With r2SCAN+rVV10//rev-vdW-DF2, we obtain for the reaction CH3OH* → CH3O* + H* on Mo(110) precovered with 2.3 acac per nm² (1.75 nm² cell, acac: acetylacetonate) (remark: the same calculation in rev-vdW-DF2 missed its lab check on clean surfaces' barriers; the layer has a lower arrangement that the search missed; the barrier may be too high, as the path starts above the reactants' lowest state; the clean surface's cell may differ in width) a coverage-induced shift of the transition-state energy from its clean-surface value, both relative to the gas phase of 0.21 eV. With HSE06 on r2SCAN+rVV10 geometries, we obtain for polar orthorhombic (Pca21) Hf0.5Zr0.5O2 with Ba on 3.12% of the cation sites and W on 3.12% of the cation sites (zero stress, single Hf15Zr15BaWO64 SQS, homogeneous polarization switching via the tetragonal phase) (remark: the tetragonal structure is no minimum here, so the path may pass by others) a computed energy gap (at the transition state) of 4.2 eV. Calculations on Sn on Hf's site next to Zr on Hf's site in monoclinic HfO2 in P21/c (charge -1, spin 1/2, about C1 symmetry) with r2SCAN on HSE06 geometries (remark: this charge is never the stable one) yield a summed spin population Σρ(Hf) of 0.09 electrons, a summed spin population Σρ(O) of 0.50 electrons, a summed spin population Σρ(Sn) of 0.39 electrons and a summed spin population Σρ(Zr) of 0.02 electrons. Calculations on Bi on Al's site in corundum (Al2O3) (charge -1, spin 1/2, about C3 symmetry, nucleus: Al with 6 O at 1.85 to 2.00 Å, 4.65 Å from the atom with the most spin, mean of 3 alike) with r2SCAN on HSE06 geometries (remark: the isotropic part lacks core polarization) yield an isotropic component of the aluminum-27 hyperfine interaction of 8.63 MHz and a ²⁷Al anisotropic hyperfine constant b (A∥ = a + 2b) of 0.64 MHz. With r2SCAN meta-GGA, we obtain for a complex of a magnesium-for-gallium substitution and a gallium vacancy defect (MgGa–VGa) in 3C-GaP (charge state -2) (remark: such values missed their lab check, which had only other elements; one k-point can split like atoms by about 0.3 eV) a Ga 2p core-electron binding energy shift ΔCEBE referenced to defect-free bulk (initial-state model, mean of 2 atoms at a distance of 4.2 Å from the defect centre) of -0.77 eV, a P 2p E_B(defective) − E_B(pristine) in the initial-state picture for an atom 4.2 Å from the defect centre of -0.86 eV, a Ga 2p E_B(defective) − E_B(pristine) in the initial-state picture for an atom 4.8 Å from the defect centre of -0.76 eV and a Ga 2p E_B(defective) − E_B(pristine) in the initial-state picture for an atom 5.2 Å from the defect centre of 0.32 eV. Calculations on an In atom (bonded to 5 O; 3.67 Å from the defect) at interstitial H (charge -1; as a hydroxyl; nearest metals Ga at 2.3 Å, Ga at 2.4 Å, Ga at 2.6 Å, Ga at 3.0 Å and In at 3.3 Å) in amorphous In-Ga mixed oxide with a molar In-to-Ga ratio of 1:2 with r2SCAN meta-GGA (remark: such values missed their lab check, which had only other elements; a learned potential made the glass; metals trap two of the electrons, and in HSE06 such forms are almost never as stable as charge +1) yield a C_Q(¹¹⁵In) of 202 MHz and an asymmetry parameter of the nuclear quadrupole interaction of 0.78. With DFT (PBEsol), we obtain for In-doped polar orthorhombic ZrO2 (Pca2₁) with In on 6.25% of cation sites and charge-compensating vacancies on 1.56% of O sites (ε = +2% (biaxial), (001) film, Zr30In2O63 SQS supercell, uniform P reversal along the tetragonal-mediated path) (remark: not checked against measurements; the band's highest image may be no saddle; the tetragonal structure is no minimum here, so the path may pass by others) a polarization reversal barrier of 31.4 meV per formula unit. Calculations on a complex of an aluminum-for-gallium substitution and a titanium-for-gallium substitution (AlGa–TiGa) in β-Ga2O3 (q = +1, 6-fold coordinated Ga site, host Ga–O bond lengths 1.94–2.07 Å) with r2SCAN meta-GGA (remark: such values missed their lab check) yield an initial-state chemical shift of the oxygen 1s binding energy, referenced to the perfect lattice, for the atom with the higher value of 2 distinct kinds lying 3.2 Å from the centre of the defect of 0.98 eV, an initial-state O 1s core-level binding-energy shift relative to the perfect crystal (single atom 3.3 Å from the defect center, lower value of the 2 inequivalent sites at that distance) of 0.22 eV and an initial-state chemical shift of the oxygen 1s binding energy, referenced to the perfect lattice, for the atom with the higher value of 2 distinct kinds lying 3.3 Å from the centre of the defect of 0.43 eV. With rev-vdW-DF2, we obtain for Rh on Pt's site beside a vacancy of Se in free-standing monolayer 1T-PtSe2 (remark: depends on the cell's size; not checked against measurements) a complex binding energy for neutral pair from neutral constituents (isolated defects minus complex) of 0.40 eV. Calculations on the reaction O-ZnMe* + H2O → O-Zn(OH)* + CH4 (co-reactant's ligand exchange; following O-H* + ZnMe2 → O-ZnMe* + CH4; the grafted Zn is bonded to one O and one OH of the surface) on hydroxylated wurtzite ZnO(0001) with 5.6×10¹⁴ cm⁻² bridging OH groups (1.08 nm² supercell) with transition-state theory on ωB97M-V//r2SCAN+rVV10 (remark: r2SCAN+rVV10 missed its lab check on barriers; a lower path may exist; the barrier may be largely the molecule's release from another site; the polar slab has an unscreened field) yield a log10 of the surface reaction rate constant in s⁻¹, starting from the adsorbed state, at 400 °C of 3.0. Calculations on the aqueous cleavage of the Ga-O bond of Ga(OH)2(H2O)-OIn(OH)2(H2O) (a cluster model of an oxide of In, Ga, Zn or Sn, such as IGZO or ITO) by HF with H3O⁺ (pathway with the new ligand coordinating to the metal first, 3 additional explicit waters, preformed etchant complex at 1 mol/L) with ωB97M-V/SMD//B3LYP-D4 (remark: this method missed its lab check; the change with temperature is unreliable; the metal has fewer neighbors than in many solids, so may react far more easily than its film; the metal may hold too few waters; ωB97M-V's barriers on metals are below measured ones; forms with a further bridge, which can be much lower, were left out) yield a ΔG‡ at 80 °C (maximum rise in G from the reactants or any prior minimum) of 29.0 kJ mol⁻¹ and a log10 of the Eyring rate constant per bond (s⁻¹) at 80 °C and 1 M preassociated etchant of 8.6. Calculations on a complex of a gallium-for-magnesium substitution and a scandium-for-magnesium substitution (GaMg–ScMg) in MgO in Fm-3m (charge -1, spin 1/2, about C2v symmetry, nucleus: O with 5 Mg at 2.03 to 2.13 Å and 1 Sc at 2.20 Å, 2.2 Å from the atom with the most spin, mean of 2 alike) with r2SCAN on HSE06 geometries (remark: in a test radical the isotropic part was over 25% off the all-electron value) yield a ¹⁷O Fermi contact term of -7.71 MHz and an axial component of the ¹⁷O hyperfine tensor, (A∥ − A_iso)/2 of -4.69 MHz. Calculations on the reaction Al(CH3)3(g) → Al(CH3)2* + CH3* (dissociative adsorption) at two atoms of one trimer (bare As and bare As) on clean InAs(111)B-(2×2) surface (1.92 nm² supercell) with transition-state theory on RPBE//r2SCAN+rVV10 (remark: r2SCAN+rVV10 missed its lab check on barriers) yield a log rate (base 10, s⁻¹ per free site) with the gas at 1 Torr as the initial state, at 400 °C of -9.6, a log rate (base 10, s⁻¹ per free site) with the gas at 1 Torr as the initial state, at 550 °C of -7.8 and a log rate (base 10, s⁻¹ per free site) with the gas at 1 Torr as the initial state, at 700 °C of -6.5. With r2SCAN+rVV10, we obtain for the reaction Sr-O + NH3 → Sr-NH2 + H-O of one molecule with one Sr-O bond in SrTiO3 (amorphous) (at one 2.5 Å bond picked as typical, with the attacked Sr bonded to 8 O, and the leaving O to 1 Ti and 4 Sr at angles of 87°, 95°, 104° and 105° to the bond) (remark: this method missed its lab check on reaction energies; a learned potential made the glass; other bonds change too; the search is unsure in glasses with a metal; the attacked bond doesn't fully break) an energy of reaction from the separated gas molecule and glass, negative when energetically favored of 1.00 eV. With HSE06 ΔSCF on r2SCAN+rVV10 geometries, we obtain for a C atom (in C8H23HfN4; bonded to 2 H and N, and to C of the surface) of reacted Hf(NMe2)4 (split into C8H23HfN4 (on C) and H (on C)) on clean diamond C(100)(2×1), symmetric-dimer reconstruction (adsorption density 0.99 nm⁻²) (remark: not checked against measurements; other products may be lower) a C 1s binding-energy shift relative to gas-phase Hf(NMe2)4 (C bonded to 3 H and N), averaged over 8 atoms of this kind of 0.28 eV. Calculations on a sodium-for-molybdenum substitution (NaMo) in MoP in P-6m2 (rich limits from the elemental reference phases or the onset of spontaneous vacancy formation, neglecting secondary compound phases) with optB86b-vdW on r2SCAN geometries (remark: not checked against measurements) yield a dissolution energy of Na from bulk Na (Mo-rich) of 2.51 eV and a dissolution energy of Na from bulk Na (P-rich) of 1.14 eV. With optB88-vdW//rev-vdW-DF2, we obtain for the reaction Ir(cyclo[CCHCHCHCH])(cod)* → Ir(cod)* + cyclo[CCHCHCHCH]* on Ir(100) (cod: 1,5-cyclooctadiene) (remark: the same calculation in rev-vdW-DF2 missed its lab check; an adsorbate's ring lies on the surface, and has nearly left its metal; only an estimate, as no saddle converged) an energy barrier for the surface reaction from the adsorbed initial state of 0.31 eV. With HSE06 ΔSCF on r2SCAN+rVV10 geometries, we obtain for an O atom (in C12H28HfO4; bonded to C and Hf; one of 3 alike) of reacted Hf(OiPr)4 (split into C9H21HfO3 (on O) and C3H7O (on Si)) on amorphous SiO2 with a surface Si-CH3 density of 4.1 nm⁻² (adsorption density 0.34 nm⁻²) (remark: its lab check passed, but had no case like this; one small patch, and a learned potential made the glass; other products may be lower) an O 1s binding energy (referenced to the vacuum level of the adsorbate-free surface, calibrated to one measured line) of 536.04 eV and an O 1s CLS relative to the substrate component of -1.24 eV. With rev-vdW-DF2, we obtain for the surface reaction NH3* → NH2* + H* over Ru(10-15) at a chd coverage of 1.2 per nm² (1.69 nm² cell, chd: 1,3-cyclohexadiene) a length of the breaking N-H bond in the transition state of 1.41 Å, a transition-state imaginary-mode wavenumber with immobile slab atoms, sign dropped of 1171 cm^-1, a net atomic Bader charges summed over the adsorbate in the transition state of -0.15 e and a zero-point energy contribution to the forward activation barrier of -0.17 eV. With rev-vdW-DF2, we obtain for interstitially dissolved S in the subsurface region of RuAl(110) terminated by Al and Ru (S areal density 1.3 nm⁻², energetically preferred site between 2.15 and 4.3 Å deep) (remark: metastable, as a structure with a displaced host atom lies lower) a largest shift in a host atom's position of 1.09 Å and a host-lattice distortion energy E_dist of 3.51 eV. With PBEsol ΔSCF on r2SCAN geometries, we obtain for F on O's site next to Y on Hf's site in HfZrO4 in Pc (polar orthorhombic phase, Hf and Zr in alternate (001) planes, charge -2, on the O site with 2 Zr at 2.04 to 2.16 Å and 1 Hf at 2.13 Å, atom: Y with 7 O at 2.15 to 2.56 Å and 1 F at 2.35 Å, part of the defect) (remark: such values missed their lab check, which had only other elements; less sure, as charge may have moved towards the hole) an Y 3d core-level binding energy shift relative to substitutional Y on the Hf site in charge state -1 of 0.01 eV. With r2SCAN ΔSCF, we obtain for an In atom (neighbours O at 2.11, 2.12, 2.16, 2.19 and 2.20 Å; nearest metal Ga at 3.18 Å) in amorphous In-Ga mixed oxide with a molar In-to-Ga ratio of 1:5 (defect-free, melt-quenched sample 7) (remark: not checked against measurements; a learned potential made the glass) a XPS chemical shift ΔE_b of the In 3d level relative to its mean in the defect-free film of -0.09 eV. With r2SCAN meta-GGA, we obtain for a complex of a phosphorus-for-nitrogen substitution and a nitrogen interstitial (P_N–N_i) in wurtzite GaN (charge +1, C1 symmetry, atom: the defect's N, with 4 Ga as neighbours) an ω_E (stiffest axis, all other atoms clamped) of 704 cm^-1, a ν̃_E (intermediate-stiffness axis, all other atoms fixed) of 609 cm^-1 and a lowest vibrational wavenumber from the single-atom partial Hessian (all other atoms frozen) of 562 cm^-1. With rev-vdW-DF2, we obtain for an ordered monolayer of the phosphonic acid C11H25O3P (R-PO(OH)2 → RPO3H* + ½ H2, R = undecyl) on Pt(111) (clean surface) (4.28 × 10¹⁴ molecules/cm², 2 per cell) (remark: this kind of calculation missed its lab check; such changes were mostly too negative) a ΔΦ of -1.88 eV. Calculations on Mo on Zr's site in monoclinic ZrO2 in P21/c (charge 0, spin 1, about C1 symmetry, nucleus: O with 1 Mo at 2.16 Å and 3 Zr at 2.16 to 2.27 Å, 2.16 Å from the atom with the most spin) with HSE06 hybrid DFT yield an oxygen-17 hyperfine interaction tensor eigenvalue closest to zero of -0.17 MHz, a ¹⁷O principal hyperfine coupling constant (middle by magnitude) of -3.64 MHz, a ¹⁷O A-tensor eigenvalue of largest magnitude of 4.21 MHz and an A_iso^core(¹⁷O) of 1.27 MHz. With PBEsol on HSE06 geometries, we obtain for La on Zr's site in ZrSiO4 in I41/amd (charge 0, spin 1/2, about C1 symmetry, nucleus: O with 1 Si at 1.66 Å and 2 Zr at 2.21 to 2.30 Å, 2.27 Å from the atom with the most spin) (remark: the defect's images may have set the spin's place; the sign means little, as η is near 1) a C_Q(¹⁷O) of 3.38 MHz. Calculations on C on B's site in h-BN in P63/mmc (net spin 1 μB at charge 0 and 0 μB at charge -1) with HSE06 hybrid DFT yield a trap level E_t − E_v (0/−) of 5.38 eV and a trap depth E_c − E_t (0/−) of 0.16 eV. With r2SCAN meta-GGA, we obtain for substitutional W on the Si site at the 30° Shockley partial dislocation in Si in Fd-3m (Burgers vector 1/6⟨112⟩, line along ⟨110⟩, glide plane (111), core structure: glide set, with its core atoms paired along the line, one defect per 15.4 Å of line) a W nearest-neighbour distance at the dislocation core (q = 0) of 2.39 Å, a Löwdin Q(W), core site, charge state 0 of 0.22 e, a distance of the lowest-energy site from the dislocation core centre, charge state 0 of 1.5 Å and an excess Voronoi cell volume in the defect-free core at its preferred segregation site (charge state 0) of 1.1 %. Calculations on N_O defect near the interface between amorphous Al2O3 and the amorphous InGaZn4O7 beneath it (a-InGaZn4O7 side of interface 1, d = 2.2 Å) with HSE06 hybrid DFT (remark: one site in one model; a metastable level; the glass itself may hold the carrier; includes a wider rearrangement of the stack; this method missed its lab check) yield a +4/+3 trap level above the valence band edge of amorphous InGaZn4O7 of 1.79 eV and a +2/+1 trap level above the valence band edge of amorphous InGaZn4O7 of 2.05 eV. With r2SCAN ΔSCF, we obtain for a complex of a boron-for-aluminum substitution and a hafnium-for-aluminum substitution (BAl–HfAl) in wurtzite AlN (charge -1, atom: Hf with 4 N at 2.02 to 2.16 Å and 1 B at 2.35 Å, part of the defect) (remark: such values missed their lab check, which had only other elements; the ground state's spin is unsure; the frozen core may make Hf's shifts 10 to 20% too large) a Hf 4f core-level binding energy shift relative to substitutional Hf on the Al site in charge state +1 of -1.86 eV, an initial-state contribution to the Hf 4f core-level shift relative to substitutional Hf on the Al site in charge state +1 of -1.69 eV and a core-hole screening contribution to the Hf 4f binding-energy shift with respect to substitutional Hf_Al with charge +1 of -0.17 eV. Calculations on an ordered monolayer of the thiol C8H18S (R-SH → RS* + ½ H2, R = octyl) on Ni(111) (clean surface) with BEEF-vdW on rev-vdW-DF2 geometries (remark: this kind of calculation missed its lab check) yield a grafting density giving the lowest per-molecule energy (of 3.85, 4.81 and 5.5) of 5.50 molecules/nm². With transition-state theory with Eckart tunneling on PBE0-D3(BJ)//ωB97X-D3(BJ), we obtain for the gas-phase addition Nb((CH3)3CN)(N(CH3)2)3 + BCl3 → Nb(BCl2NC(CH3)3)(N(CH3)2)3Cl (remark: not checked against measurements; overstated, as the saddle lies below the reactants; may be far slower at low pressure) a log₁₀ of the rate coefficient in cm³ molecule⁻¹ s⁻¹ at 100 °C in the high-pressure limit of -15.4, a log₁₀ of the rate coefficient in cm³ molecule⁻¹ s⁻¹ at 200 °C in the high-pressure limit of -15.4, a log₁₀ of the rate coefficient in cm³ molecule⁻¹ s⁻¹ at 300 °C in the high-pressure limit of -15.4 and a log₁₀ of the rate coefficient in cm³ molecule⁻¹ s⁻¹ at 400 °C in the high-pressure limit of -15.4.